Computed values

* bare Co(0001), reaction Ru(tmm)(CO)3 → Ru(tmm)(CO)2* + CO* (Ru(tmm)(CO)3 = tricarbonyl(trimethylenemethane)ruthenium) at a full inhibitor layer of butanal (bound by butanal → C4H7O* + ½ H2; 6.1 per nm²), 1.47 nm² cell: r²SCAN+rVV10 (remark: not checked against measurements; from a constrained structure, not a true saddle; the inhibitors move aside, over an unknown barrier) E<sub>TS</sub> relative to the separated reactants 6.13 eV, energy barrier with respect to the adsorbed state 6.50 eV, ΔE‡ shift of the TS level by the inhibitor (inhibited − uninhibited, best site on each) 8.81 eV
* amorphous Si3N4 with 4.3 NH2 and 4.3 NH per nm², carrying the product of N-H* + Ru(EtCp)(NC4H4) → N-Ru(EtCp)* + pyrrole, H2 adsorbed, 1.16 nm² cell: optB88-vdW//r²SCAN+rVV10 (remark: not checked against measurements; one patch of a glass that a learned potential made; the precursor's own reaction is doubtful; the slab has a lower form) adsorption energy for molecular (undissociated) adsorption, negative if favourable -0.14 eV
* bare TiN(100), reaction Si2Cl6 → Si(SiCl3)Cl2* + Cl* at a full inhibitor layer of butanethiol (bound by BuSH → C4H9S* + ½ H2; 5.6 per nm²), less one molecule per cell,, 1.78 nm² cell: optB88-vdW//r²SCAN+rVV10 (remark: not checked against measurements; from a constrained structure, not a true saddle; the inhibitors move aside, over an unknown barrier; the reference layer relaxed to a lower form; the top may be a constrained point on the way into the layer) E<sub>TS</sub> relative to the separated reactants 0.71 eV, ΔE‡ shift of the TS level by the inhibitor (inhibited − uninhibited, best site on each) 3.57 eV
* clean, unfunctionalized surface of amorphous HfO<sub>2</sub>, reaction [C4H9S]* + Ru(tmm)(CO)3 → [C4H9S]Ru(tmm)(CO)2* + CO (Ru(tmm)(CO)3 = tricarbonyl(trimethylenemethane)ruthenium) at a full inhibitor layer of butanethiol (bound by BuSH → C4H9S* + H*; 0.8 per nm²), in-plane cell area 1.19 nm²: ωB97M-V//r²SCAN+rVV10 (remark: not checked against measurements; an unconfirmed saddle; one patch of a glass that a learned potential made) E<sub>TS</sub> relative to the separated reactants 0.49 eV, energy barrier with respect to the adsorbed state 1.68 eV
* amorphous Ta<sub>2</sub>O<sub>5</sub> with 4.7 OH per nm², functionalized through O-H* + Ru(dmpd)2 → O-Ru(dmpd)* + Hdmpd, dmpd = dimethylpentadienyl, reaction Ru(dmpd)* + H2 → RuH(dmpd)* + H* (with that H on an atom that held the fragment), in-plane cell area 1.27 nm²: HSE06-D3(BJ)//r²SCAN+rVV10 (remark: not checked against measurements; one patch of a glass that a learned potential made; the precursor's own reaction is doubtful; the slab has a lower form) ΔE, separated reactants → adsorbed products 0.61 eV
* methyl-functionalized amorphous SiO<sub>2</sub> (model of SiOCH) with 2.8 Si-CH<sub>3</sub>/nm² and 1.4 OH/nm², reaction [C7H18NO2Si]* + Ru(tmm)(CO)3 → [C7H18NO2Si]Ru(tmm)(CO)2* + CO (Ru(tmm)(CO)3 = tricarbonyl(trimethylenemethane)ruthenium) at a full inhibitor layer of (3-aminopropyl)triethoxysilane (bound by APTES + H* → SiC7H18NO2* + C2H6O; 0.7 per nm²), 1.45 nm² surface unit cell, gas-phase pressure of 10 Pa: transition-state theory on r²SCAN+rVV10 (remark: not checked against measurements; an unconfirmed saddle; one patch of a glass that a learned potential made; the slab may have a lower form; with estimated vibrations) Arrhenius activation energy of the reaction from the adsorbed state at 250 °C 1.82 eV, log₁₀ of the Arrhenius prefactor for the surface reaction starting from the adsorbed state, in s⁻¹, at 250 °C 13.1, log10 of the surface reaction rate constant relative to the adsorbed state, k in s⁻¹, T = 250 °C -4.4, log10 of the reverse rate constant in s⁻¹ at 250 °C 3.7, log10 of the reactive sticking probability at 250 °C -16.8
* W(110) (clean surface), reaction MoF6 → MoF5* + F* at a full inhibitor layer of butanethiol (bound by BuSH → C4H9S* + ½ H2; 6.1 per nm²), less one molecule per cell,, 1.48 nm² surface unit cell, gas-phase pressure of 10 Pa: transition-state theory on optB88-vdW//r²SCAN+rVV10 (remark: not checked against measurements; an unconfirmed saddle; the inhibitors move aside, over an unknown barrier; the reference layer relaxed to a lower form; with estimated vibrations) log10 of the reverse rate constant in s⁻¹ at 400 °C 8.8, log10 of the one-way (forward) rate per site in s⁻¹ at 400 °C, with no reverse reaction 4.1
* Mo(110) (clean surface), full inhibitor layer of iodoethane (bound by EtI → C2H5* + I*), 1.54 nm² periodic slab, molecular surface concentration 2.6 nm⁻²: RPBE//r²SCAN+rVV10 (remark: r2SCAN+rVV10 missed its lab check on layers' densities and losses) layer-averaged reaction energy per molecule -1.95 eV
* amorphous MoO<sub>3</sub> with an OH density of 4.1 nm⁻², as a model of native Mo oxide, reaction MoCl5 → MoCl4* + Cl* at a full inhibitor layer of bis(dimethylamino)dimethylsilane (bound by SiMe2(NMe2)2 + H* → SiC4H12N* + C2H7N; 2.0 per nm²), less one molecule per cell,, in-plane cell area 1.46 nm²: r²SCAN+rVV10 (remark: not checked against measurements; one patch of a glass that a learned potential made; the reference layer relaxed to a lower form; the top may be a constrained point on the way into the layer) E<sub>TS</sub> relative to the separated reactants -0.65 eV, energy barrier with respect to the adsorbed state 0.79 eV, ΔE‡ shift of the TS level by the inhibitor (inhibited − uninhibited, best site on each) 0.12 eV
* Cu<sub>2</sub>O(100) with 5.6 bridging OH/nm² (model of native copper oxide), reaction C2H5O* + H2O → EtOH + OH* at a full inhibitor layer of ethanol (bound by EtOH + OH* → C2H5O* + H2O; 5.6 per nm²), in-plane cell area 1.43 nm²: optB88-vdW//r²SCAN+rVV10 (remark: r2SCAN+rVV10 missed its lab check on layers' densities and losses; the gaseous product is hardly bound there) ΔE, separated reactants → adsorbed products 0.35 eV
* amorphous Al<sub>2</sub>O<sub>3</sub> surface with an OH density of 7.2 nm⁻², reaction O-H* + MoCl5 → O-MoCl4* + HCl at a full inhibitor layer of trimethoxy(phenyl)silane (bound by SiPh(OMe)3 + H* → SiC8H11O2* + CH4O; 1.8 per nm²), less one molecule per cell,, 1.11 nm² surface unit cell, gas-phase pressure of 10 Pa: transition-state theory on optB88-vdW//r²SCAN+rVV10 (remark: not checked against measurements; one patch of a glass that a learned potential made; the slab has a lower form; with estimated vibrations) Arrhenius activation energy of the reaction from the adsorbed state at 400 °C 0.66 eV, log10 of the surface reaction rate constant relative to the adsorbed state, k in s⁻¹, T = 400 °C 8.3, log10 of the reverse rate constant in s⁻¹ at 400 °C 8.7, log10 of the reactive sticking probability at 400 °C 0.0
* AlN(0001), with NH2 on three in four of the top Al atoms and NH3 on the rest, carrying the product of N-H* + Ru(EtCp)(NC4H4) → N-Ru(EtCp)* + pyrrole, reaction Ru(EtCp)* + H2 → RuH* + EtCpH, 1.00 nm² surface unit cell, gas-phase pressure of 10 Pa: transition-state theory on r²SCAN+rVV10 (remark: not checked against measurements; a higher saddle may lie on the way; the polar slab has an unscreened field; the precursor's own reaction is doubtful; the product can fall back, so it assumes a further step that takes 1 s; with estimated vibrations) log₁₀ of the net reaction rate per surface site (s⁻¹) at 150 °C, side reactions ignored -23.7, log₁₀ of the net reaction rate per surface site (s⁻¹) at 250 °C, side reactions ignored -21.4, log₁₀ of the net reaction rate per surface site (s⁻¹) at 350 °C, side reactions ignored -18.3, log₁₀ of the net reaction rate per surface site (s⁻¹) at 450 °C, side reactions ignored -14.8
* H/Si(110) (1 H on each first-layer Si), reaction Si-H* + HfCp(NMe2)3 → Si-Hf(C5H5)(NMe2)2* + HNMe2 (HfCp(NMe2)3 = (cyclopentadienyl)tris(dimethylamido)hafnium), 1.25 nm² surface unit cell, gas-phase pressure of 10 Pa: transition-state theory on r²SCAN+rVV10 (remark: this method missed its lab check on sticking probabilities; a higher saddle may lie on the way) Arrhenius activation energy of the reaction from the adsorbed state at 250 °C 0.66 eV, log₁₀ of the Arrhenius prefactor for the surface reaction starting from the adsorbed state, in s⁻¹, at 250 °C 12.4, log10 of the surface reaction rate constant relative to the adsorbed state, k in s⁻¹, T = 250 °C 6.1, log10 of the reactive sticking probability at 250 °C -8.2
* Ru(0001) (clean surface), reaction Ru(tmm)(CO)3 → Ru(tmm)(CO)3* (between the inhibitors; Ru(tmm)(CO)3 = tricarbonyl(trimethylenemethane)ruthenium) at a full inhibitor layer of (dimethylamino)dimethyl(octyl)silane (bound by SiMe2(nOct)(NMe2) → SiC12H28N* + ½ H2; 1.9 per nm²), less one molecule per cell,, 1.57 nm² surface unit cell, gas-phase pressure of 10 Pa: transition-state theory on optB88-vdW//r²SCAN+rVV10 (remark: not checked against measurements; from a constrained structure, not a true saddle; the reference layer relaxed to a lower form; the top may be a constrained point on the way into the layer; with estimated vibrations) log10 of the surface reaction rate constant relative to the adsorbed state, k in s⁻¹, T = 250 °C 8.8
* bare Pt(111), tetrakis(dimethylamido)hafnium adsorbed on a full inhibitor layer of butanal (bound by butanal → C4H7O* + ½ H2; 5.4 per nm²), 1.67 nm² cell: optB88-vdW//r²SCAN+rVV10 (remark: not checked against measurements; the reference layer relaxed to a lower form) adsorption energy for molecular (undissociated) adsorption, negative if favourable -0.81 eV
* bare Mo(110) versus hydroxylated hexagonal La2O3(0001), with 10.0 OH per nm², initial uptake of MoF6 with no inhibitor, precursor pressure of 10 Pa: transition-state theory on optB88-vdW//r²SCAN+rVV10 (no better than guessing on published processes) (remark: r2SCAN+rVV10 missed its lab check on sticking probabilities; first steps on ideal surfaces, not a film's selectivity; the slab has a lower form; this approach missed its lab check on selectivity; uptake on La2O3 may be too high; uptake on Mo(110) may be too high) log10 of the Mo(110)/La<sub>2</sub>O<sub>3</sub> uptake rate ratio at 250 °C 0.0, log10 of the Mo(110)/La<sub>2</sub>O<sub>3</sub> uptake rate ratio at 400 °C 0.0, log10 of the Mo(110)/La<sub>2</sub>O<sub>3</sub> uptake rate ratio at 550 °C 0.0
* hydroxylated ZrO<sub>2</sub>(-111) in the monoclinic phase, with 4.5 bridging OH/nm², tetrakis(dimethylamido)hafnium adsorbed on a full inhibitor layer of acetylacetone (enol) (bound by Hacac + OH* → C5H7O2* + H2O; 3.0 per nm²), less one molecule per cell,, in-plane cell area 1.33 nm²: r²SCAN+rVV10 (remark: the reference layer relaxed to a lower form) closest N···H contact, N of the molecule to H of the surface 1.99 Å, height of the precursor Hf atom above the topmost heavy atom of the undisturbed layer 0.4 Å, Q<sub>Bader</sub>(adsorbate) 0.03 e
* distorted cubic TaN(100), bare, pentakis(dimethylamido)tantalum adsorbed on a full inhibitor layer of acetic acid (bound by AcOH → C2H3O2* + ½ H2; 5.2 per nm²), in-plane cell area 1.54 nm²: r²SCAN+rVV10 (remark: its electronic state is in doubt; the ideal slab's distortion is peculiar to this cell) closest C···H contact, C of the molecule to H of an inhibitor 2.62 Å, height of the precursor Ta atom above the topmost heavy atom of the undisturbed layer 4.1 Å, Q<sub>Bader</sub>(adsorbate) 0.01 e
* amorphous InGaZnO4 with 6.9 OH per nm², reaction O-H* + Hf(NEtMe)4 → O-Hf(NEtMe)3* + HNEtMe (Hf(NEtMe)4 = tetrakis(ethylmethylamido)hafnium), 2.33 nm² cell, gas at 10 Pa: transition-state theory on rev-vdW-DF2//r²SCAN+rVV10 (remark: this method missed its lab check on sticking probabilities; one patch of a glass that a learned potential made; other bonds change too; the slab has a lower form) log10 of the reverse rate constant in s⁻¹ at 250 °C 7.9, log10 of the reactive sticking probability at 250 °C 0.0
* Cu(111) (clean surface), triisobutylaluminium adsorbed, in-plane cell area 1.48 nm²: transition-state theory on r²SCAN+rVV10 Arrhenius activation energy for molecular desorption (250 °C) 1.86 eV, log10 A (s⁻¹), molecular desorption, 250 °C 18.6, log10 of the rate constant for non-dissociative desorption in s⁻¹ at 150 °C -3.7, log10 of the rate constant for non-dissociative desorption in s⁻¹ at 250 °C 0.6, log10 of the rate constant for non-dissociative desorption in s⁻¹ at 350 °C 3.5, log10 of the rate constant for non-dissociative desorption in s⁻¹ at 450 °C 5.5
* Ir(111) (clean surface), reaction [C5H14NSi]* + MoO2Cl2 → Cl* + [C5H14NSi]MoO2Cl* at a full inhibitor layer of (dimethylamino)trimethylsilane (bound by SiMe3(NMe2) → SiC5H14N* + ½ H2; 1.9 per nm²), in-plane cell area 1.59 nm²: rev-vdW-DF2//r²SCAN+rVV10 (remark: not checked against measurements) ΔE, separated reactants → adsorbed products 0.08 eV
* bare TiSi<sub>2</sub>(001) in the C54 phase, reaction C3H9Si* → CH3* + C2H6Si* at a full inhibitor layer of (dimethylamino)trimethylsilane (bound by SiMe3(NMe2) → SiC3H9* + C2H6N*; 1.3 per nm²), in-plane cell area 1.57 nm²: r²SCAN+rVV10 (remark: this method missed its lab check on layers' densities and losses; the slab has a lower form) energy barrier 1.08 eV
* amorphous WO3 with 4.1 OH per nm² (a model of tungsten's native oxide), carrying the product of O-H* + Mo(MeCp)(CO)2(NO) → O-Mo(CO)2(NO)* + MeCpH, reaction Mo(CO)2(NO)* + H2 → MoH(CO)2(NO)* + H* (with that H on an atom that held the fragment), 1.46 nm² surface unit cell, gas-phase pressure of 10 Pa: transition-state theory on rev-vdW-DF2//r²SCAN+rVV10 (remark: not checked against measurements; a lower path may exist; includes a rearrangement of the surface; one patch of a glass that a learned potential made; the path was followed in a higher electronic state; the precursor's own reaction is doubtful; with estimated vibrations) log10 of the surface reaction rate constant relative to the adsorbed state, k in s⁻¹, T = 250 °C 1.3
* Ge(100)-2×1:H, with a single H on every dimer atom, reaction Ge-H* + MoOCl4 → Ge-(MoOCl4·H)*, in-plane cell area 1.28 nm²: optB88-vdW//r²SCAN+rVV10 (remark: not checked against measurements) ΔE, separated reactants → adsorbed products -0.28 eV